DFT results

Al2Ru3Ti(101) surface (P4/mmm, #123), 11.4 Å film / GAM / density of states N(E) averaged over approximately EF ± 0.2 eV: 0.669 states/eV per atom
CuTiHf(110) surface (I4mm, #107), 10.7 Å film / vdW-DF2 / density of states N(E) averaged over approximately EF ± 0.2 eV: 1.148 states/eV per atom
Al5Ni3Ru2(100) surface (Cmmm, #65), 8.1 Å film / DFT (PBEsol) / density of states N(E) averaged over approximately EF ± 0.2 eV: 0.679 states/eV per atom
Al5Co4Ta (P4/mmm, #123) / r2SCAN-L / density of states N(E) averaged over approximately EF ± 0.2 eV: 0.462 states/eV per atom
PtNi2CuAl4 (P4mm), (110) surface, 4.1 Å film / r2SCAN+rVV10 / density of states N(E) averaged over approximately EF ± 0.2 eV: 0.371 states/eV per atom
InAuHf(110) surface (I4/mmm, #139), 9.5 Å film / DFT (PBEsol) / density of states N(E) averaged over approximately EF ± 0.2 eV: 0.553 states/eV per atom
AgBa, slab model of the (010) surface, about 10 Å thick / optB88-vdW / density of states N(E) averaged over approximately EF ± 0.2 eV: 0.651 states/eV per atom
Mn2CoAl2B2 (Cmmm), (100) surface, 5.7 Å film / r2SCAN+rVV10 / density of states N(E) averaged over approximately EF ± 0.2 eV: 0.389 states/eV per atom / spin polarization near the Fermi level: 6.74 % / largest local spin magnetic moment μ_spin: 3.009 μB